## pristine (001) facet of m-HfO₂, O atom (in C6H15O3Si; bonded to C and Si, and to Hf of the surface; O-C 1.45 Å, O-Si 1.63 Å, O-surface Hf 2.68 Å) of reacted Si(OEt)4 (split into C6H15O3Si (on Hf and O) and C2H5O (on Hf)), coverage 0.95 per nm²
r2SCAN ΔSCF on r2SCAN+rVV10 geometries results
remark: its lab check passed, but had no case like this; the surface is metastable, as it has a lower form; other products may be lower
O 1s core ionization energy (relative to the vacuum level of the surface with no adsorbate, calibrated using one experimental peak): 538.77 eV
O 1s binding energy shift relative to the substrate peak: 2.72 eV
ΔBE_initial(O 1s) vs. substrate peak: 1.60 eV
O 1s core-level shift from the substrate line (final-state part only): 1.12 eV

## α-cristobalite SiO₂(101) surface with 4.9 single silanol groups per nm², O atom (in C13H17O4Zr; bonded to 2 O) of the adsorbed product of the step O-Zr(MeCp)2(OMe)* + O3 → O-Zr(MeCp)(OMe)(MeCpO3)* (earlier: Zr(MeCp)2Me(OMe) binds at O-H and loses Me as CH4), coverage 0.61 per nm²
PBEsol ΔSCF on r2SCAN+rVV10 geometries results
remark: its lab check passed, but had no case like this; the product may have lower forms; less sure, as electrons probably drifted into a level that the hole pulls down
O 1s core ionization energy (relative to the vacuum level of the surface with no adsorbate, calibrated using one experimental peak): 540.37 eV
O 1s binding energy shift relative to the substrate peak: 2.43 eV

## dimerized Ge(100) (2×1) fully covered by OH/H pairs, one per dimer, with the OH groups in line along one side of the row, surface O atom (bonded to C of the adsorbate; accepting an H bond from O; 0.6 Å above the adsorbate-free surface's top heavy atom) beside reacted CO (turned into CHO2 (with OH from the slab, on Ge)), coverage 0.78 per nm²
r2SCAN ΔSCF on r2SCAN+rVV10 geometries results
remark: other products may be lower; less sure, as electrons probably drifted into a level that the hole pulls down
O 1s core ionization energy (relative to the vacuum level of the surface with no adsorbate, calibrated using one experimental peak): 536.63 eV

## Pt(111), with a quarter layer of O in fcc hollows (2×2), O atom (in CO; bonded to C) of the adsorbed product of the step Ru(dmbd)(CO)3 → Ru(dmbd)(CO)2* + CO* (dmbd = 2,3-dimethylbutadiene), coverage 0.94 per nm²
r2SCAN ΔSCF on r2SCAN+rVV10 geometries results
remark: its lab check passed, but had no case like this; the program warned about the relaxation's electronic state; the product may have lower forms
binding energy of the O 1s photoemission line (zero at the Fermi level, calibrated using one measured line): 532.80 eV

## hydroxylated hexagonal La₂O₃(0001) (10.0 OH/nm²), surface O atom (bonded to H and 2 La; donating an H bond to S; 0.1 Å below the adsorbate-free surface's top heavy atom; one of 2 alike) beside reacted H2S (split into SH (on La) and H (on O)), coverage 0.83 per nm²
r2SCAN ΔSCF on r2SCAN+rVV10 geometries results
remark: its lab check passed, but had no case like this; one of several forms of this termination; the surface is metastable, as it has a lower form; other products may be lower; a little less sure, as it converged slowly
O 1s core ionization energy (relative to the vacuum level of the surface with no adsorbate, calibrated using one experimental peak): 533.59 eV

## fluorinated w-ZnO(101̄0), 11.9 F nm⁻², surface O atom (bonded to 2 Zn, and to Si of the adsorbate; 1.3 Å below the adsorbate-free surface's top heavy atom) beside reacted SiCl4 (split into Cl3Si (on O) and Cl (on Zn)), coverage 0.75 per nm²
HSE06 ΔSCF on r2SCAN+rVV10 geometries results
remark: its lab check passed, but had no case like this; the surface is metastable, as it has a lower form; other products may be lower
O 1s core ionization energy (relative to the vacuum level of the surface with no adsorbate, calibrated using one experimental peak): 538.58 eV
O 1s binding energy shift relative to the substrate peak: 1.33 eV

## pristine tantalum (110) substrate, O atom (bonded to H and C, and to 2 Ta of the surface) of intact adsorbed EtOH, coverage 0.81 per nm²
RPBE ΔSCF on r2SCAN+rVV10 geometries results
remark: at best metastable, as a reacted form is lower
binding energy of the O 1s photoemission line (zero at the Fermi level, calibrated using one measured line): 533.72 eV

## pristine copper (100) substrate, O atom (bonded to 2 H, and to Cu of the surface) of intact adsorbed H2O, coverage 0.99 per nm²
r2SCAN ΔSCF on r2SCAN+rVV10 geometries results
binding energy of the O 1s photoemission line (zero at the Fermi level, calibrated using one measured line): 533.38 eV

## hydroxylated α-Al2O3(0001), with 15.3 bridging OH per nm², O atom (in C4H10AlO4; bonded to H and O; accepting an H bond from O, donating an H bond to O) of the adsorbed product of the step O-AlMe(OiPr)* + O3 → O-AlMe(OCMe2-OOOH)* (earlier: AlMe2(OiPr) monomer binds at O-H and loses Me as CH4), coverage 0.73 per nm²
r2SCAN ΔSCF on r2SCAN+rVV10 geometries results
remark: its lab check passed, but had no case like this; the product may have lower forms; less sure, as electrons probably drifted into a level that the hole pulls down
O 1s core ionization energy (relative to the vacuum level of the surface with no adsorbate, calibrated using one experimental peak): 537.48 eV
O 1s binding energy shift relative to the substrate peak: 3.24 eV
O 1s core-level shift from the substrate line (final-state part only): 0.38 eV

## anatase TiO₂(001) hydroxylated to 4.7 terminal OH groups/nm², surface O atom (bonded to H and Ti, and to Ti of the adsorbate; donating an H bond to O; 0.1 Å above the adsorbate-free surface's top heavy atom) beside the adsorbed product of the step O-TiI3* + H2O → O-TiI2(OH)* + HI (earlier: TiI4 binds at O-H and loses I as HI), coverage 0.78 per nm²
r2SCAN ΔSCF on r2SCAN+rVV10 geometries results
remark: its lab check passed, but had no case like this; the real surface's full reconstruction is left out; the product may have lower forms
O 1s core ionization energy (relative to the vacuum level of the surface with no adsorbate, calibrated using one experimental peak): 536.46 eV
O 1s binding energy shift relative to the substrate peak: 0.81 eV
ΔBE_initial(O 1s) vs. substrate peak: 0.00 eV
O 1s core-level shift from the substrate line (final-state part only): 0.81 eV

## a-Ta₂O₅ (4.7 OH/nm²), surface O atom (bonded to Ta, and to Ta of the adsorbate; 1.3 Å below the adsorbate-free surface's top heavy atom) beside the adsorbed product of the step O-H* + Ta(NtBu)(NEt2)3 → O-Ta(NtBu)(NEt2)2* + HNEt2, coverage 0.79 per nm²
HSE06 ΔSCF on r2SCAN+rVV10 geometries results
remark: its lab check passed, but had no case like this; one small patch, and a learned potential made the glass; the surface is metastable, as it has a lower form; the product may have lower forms
O 1s core ionization energy (relative to the vacuum level of the surface with no adsorbate, calibrated using one experimental peak): 534.27 eV
O 1s binding energy shift relative to the substrate peak: -1.04 eV

## Cl-terminated Si(100)-(2×1) (one Cl per dimer atom), O atom (in C4H12O4Ti; bonded to C and Ti; O-C 1.40 Å, O-Ti 1.81 Å; one of 2 alike) of reacted Ti(OMe)4 (turned into C4H12ClO4Ti (with Cl from the slab, on Si)), coverage 0.85 per nm²
HSE06 ΔSCF on r2SCAN+rVV10 geometries results
remark: its lab check passed, but had no case like this; other products may be lower
O 1s core ionization energy (relative to the vacuum level of the surface with no adsorbate, calibrated using one experimental peak): 536.49 eV

## clean (0001) surface of β-Si₃N₄, O atom (bonded to H and O, and to Si of the surface) of intact adsorbed H2O2, coverage 0.67 per nm²
HSE06 ΔSCF on r2SCAN+rVV10 geometries results
remark: its lab check passed, but had no case like this; the surface is metastable, as it has a lower form; at best metastable, as a reacted form is lower; less sure, as electrons probably drifted into a level that the hole pulls down
O 1s core ionization energy (relative to the vacuum level of the surface with no adsorbate, calibrated using one experimental peak): 541.31 eV

## Cl/Si₀.₅Ge₀.₅(100)-(2×1) with two Cl per dimer, one on each atom, O atom (bonded to O, and to Si of the surface; O-O 1.51 Å, O-surface Si 1.76 Å) of intact adsorbed O2, coverage 0.82 per nm²
HSE06 ΔSCF on r2SCAN+rVV10 geometries results
remark: one random arrangement of the alloy; at best metastable, as a reacted form is lower; a bond of the surface opens; less sure, as electrons probably drifted into a level that the hole pulls down
O 1s core ionization energy (relative to the vacuum level of the surface with no adsorbate, calibrated using one experimental peak): 537.23 eV

## bare, unpassivated (110) In₀.₅Ga₀.₅As, O atom (bonded to C) of intact adsorbed CO, coverage 0.69 per nm²
r2SCAN ΔSCF on r2SCAN+rVV10 geometries results
remark: its lab check passed, but had no case like this; the alloy is an ordered stand-in; less sure, as electrons probably drifted into a level that the hole pulls down
O 1s core ionization energy (relative to the vacuum level of the surface with no adsorbate, calibrated using one experimental peak): 539.13 eV

## a-InGaZnO₄ (6.9 OH/nm²), O atom (in a molecule with no bond to the surface; bonded to C; one of 6 alike) of intact adsorbed W(CO)6, coverage 0.86 per nm²
r2SCAN ΔSCF on r2SCAN+rVV10 geometries results
remark: its lab check passed, but had no case like this; one small patch, and a learned potential made the glass; the surface is metastable, as it has a lower form
O 1s core ionization energy (relative to the vacuum level of the surface with no adsorbate, calibrated using one experimental peak): 538.66 eV
O 1s binding energy shift relative to the substrate peak: 4.11 eV
ΔBE_initial(O 1s) vs. substrate peak: 3.07 eV
O 1s core-level shift from the substrate line (final-state part only): 1.04 eV

## pristine cobalt (0001) substrate, O atom (in C11H10Co2O5; bonded to C; O-C 1.18 Å) of the adsorbed product of the step CCTBA → CO* + C11H10Co2O5* (CCTBA dissociates at its Co-C bond), coverage 1.19 per nm²
r2SCAN ΔSCF on r2SCAN+rVV10 geometries results
remark: its lab check passed, but had no case like this; the product may have lower forms
binding energy of the O 1s photoemission line (zero at the Fermi level, calibrated using one measured line): 531.24 eV

## bare monoclinic ZrO2(-111), surface O atom (bonded to 2 Zr, and to Ti of the adsorbate; level with the adsorbate-free surface's top heavy atom; one of 2 alike) beside the adsorbed product of the step TiCl3* → TiCl2* + Cl* (earlier: TiCl4 dissociates at its bond to Cl), coverage 0.75 per nm²
r2SCAN ΔSCF on r2SCAN+rVV10 geometries results
remark: its lab check passed, but had no case like this; the product may have lower forms
O 1s core ionization energy (relative to the vacuum level of the surface with no adsorbate, calibrated using one experimental peak): 535.87 eV
O 1s binding energy shift relative to the substrate peak: 0.72 eV
ΔBE_initial(O 1s) vs. substrate peak: 0.75 eV
O 1s core-level shift from the substrate line (final-state part only): -0.03 eV

## bare TiN(100), O atom (in CO; bonded to C) of the adsorbed product of the step W(CO)6 → W(CO)5* + CO*, coverage 0.86 per nm²
r2SCAN ΔSCF on r2SCAN+rVV10 geometries results
remark: its lab check passed, but had no case like this; the program warned about the relaxation's electronic state; the product may have lower forms
binding energy of the O 1s photoemission line (zero at the Fermi level, calibrated using one measured line): 533.23 eV

## half-monolayer (2×1) phase of O in triply coordinated sites on W(110), surface O atom (bonded to 2 W, and to Hf of the adsorbate; 0.5 Å above the adsorbate-free surface's top heavy atom) beside the adsorbed product of the step HfCl4 → HfCl3* + Cl*, coverage 0.88 per nm²
RPBE ΔSCF on r2SCAN+rVV10 geometries results
remark: its lab check passed, but had no case like this; the product may have lower forms
binding energy of the O 1s photoemission line (zero at the Fermi level, calibrated using one measured line): 530.75 eV

## GaN(101̄0) with one OH on each surface Ga atom and one H on each surface N atom, surface O atom (bonded to Ga, and to Hf of the adsorbate; accepting an H bond from N; 0.1 Å below the adsorbate-free surface's top heavy atom) beside reacted Hf(NMe2)4 (split into C6H18HfN3 (on O) and C2H7N (with H from the slab, with no bond to the surface)), coverage 1.01 per nm²
HSE06 ΔSCF on r2SCAN+rVV10 geometries results
remark: its lab check passed, but had no case like this; other products may be lower
O 1s core ionization energy (relative to the vacuum level of the surface with no adsorbate, calibrated using one experimental peak): 534.13 eV